r2SCAN gives the (11-20) surface of TiPtGa [P63/mmc] (6.5 Å film) a mean nearest-neighbour distance of 2.609 angstrom, a vertical distance between the film's topmost and bottommost nuclei of 4.894 angstrom and a closest atom–atom distance of 2.493 angstrom.
r2SCAN predicts that Al5Rh4Ir [P4/mmm] has a V/N of 13.2 Å³/atom.
GFN1-xTB (tight binding) predicts that sulfur-site chlorine (Cl_S) (3-fold site) in Chevrel-phase TlMo6S8 (1 in 16) has a N(E) within ~0.4 eV of E_F of 0.996 states/eV per atom.
PBEsol predicts that Sb substituting for Pb (site 3 of 3) in Pb4Hf3TiO12 [Pm] (1 in 8) has a substitution energy E_sub of 1.78 eV.